Simulation summary

crystal & case & functional & remark & mean size of the quadrupole coupling C_Q of ¹⁷O (mean over 8 quenched samples) [MHz] & mean size of the quadrupole coupling C_Q of ¹⁷O (lowest of 8 quenched samples) [MHz] & mean size of the quadrupole coupling C_Q of ¹⁷O (highest of 8 quenched samples) [MHz] & scatter (1σ) of the mean size of the quadrupole coupling C_Q of ¹⁷O (over 8 quenched samples) [MHz] & mean size of the quadrupole coupling C_Q of ⁶⁷Zn (mean over 8 quenched samples) [MHz] & mean size of the quadrupole coupling C_Q of ⁶⁷Zn (lowest of 8 quenched samples) [MHz] \\
\hline
amorphous InGaZnO4 of low density (4.75 g/cm³) & defect-free & DFT (r2SCAN) & such values missed their lab check; a learned potential made the glass & 4.28 & 3.96 & 4.45 & 0.15 & 27.8 & 24.1 \\